Computed values

r2SCAN, with a whole hole predicts that Ba6SnNb4O18 (R-3m) (element: O, hole: whole) has an energy of the first inflection in the oxygen K-edge XANES in the full core-hole (FCH) approximation of 530.7 eV, a position of the first O K-edge XANES peak (full core hole) of 531.4 eV, an absorption cross-section at the first O K-edge peak with a full core hole of 0.873 Mb and an O K-edge XANES main peak position with a full core hole of 535.2 eV.
r2SCAN+U+rVV10 gives KFeCl4 (potassium tetrachloroferrate(III)) (Pnna) a shear modulus of 6 GPa and a Young's modulus E of 17 GPa.
r2SCAN gives a CaNi2Zn3(11-20) slab (P6/mmm) (spin-restricted) an E_surf of 1.33 J m⁻².
r2SCAN gives a DyHfF7(001) slab (P21) an energy of adsorption of CO using the density functional chosen for this attempt of -0.337 eV and a bond length of adsorbed CO of 1.121 Å.
HSE06 predicts that Ta3Nb8SbO28F4 (Cmmm) has a formation energy per atom of -2.75 eV per atom.
r2SCAN+rVV10 gives VAl31Bi16Sb16 (C2) a volume of 30.5 A^3/atom.
r2SCAN+rVV10 predicts that LiIn2I3 (Pnma) has a volume of 36.1 A^3/atom.
r2SCAN predicts that FeNiSb4 (P21/c) has a magnetization M of 0.00 μ_B/atom.
r2SCAN+rVV10, against HSE06's band edges gives Fe on Ga's site in AgGaTeS (Cc) an acceptor level above the VBM of 0.87 eV and a deepest defect level measured from the nearest band edge of 0.76 eV.
r2SCAN gives V2O3(SeO4)2 (C2/c) a mass density of 3.70 g/cm³, an energy relative to competing phases of 28 meV atom⁻¹ and a cohesive energy of 4.47 eV per atom.
r2SCAN+rVV10 gives Bi3W2SbO12 (P1) an electron DOS mass of 3.52 m0, a valence-band DOS effective mass of 4.22 m0, a smallest vertical gap to the next band up among states near the conduction band edge of 0.91 eV, an electron effective mass in the lightest direction of 0.66 m0, a m*_e along the heaviest axis of 42.7 m0 and an absolute CBM offset between spin channels of 0.00 eV.
r2SCAN+U gives Cu5FeO8 (F-43m) a bulk modulus B_0 of 190 GPa.
r2SCAN+rVV10 predicts that La4ZnSe3 (I4/mmm) has a magnetization M of 0.00 μ_B/atom.
r2SCAN gives Cu3AsS4 (I-42m) a magnetization M of 0.00 μ_B/atom.
PBEsol gives Ti3SiN2 (P63/mmc) a volume of 11.1 A^3/atom.
r2SCAN predicts that a ScTa3N6(10-3) slab (P21/m) has an E_surf of 1.19 J m⁻².